Simulation summary

(ClF₂)(BF₄) [P2₁/c] was studied in r²SCAN+rVV10, where its formation energy equals -1.91 eV per atom. When (ClF2)(BF4) (phase not stated) is measured, the formation enthalpy is -333.3 kcal/mol (298 K).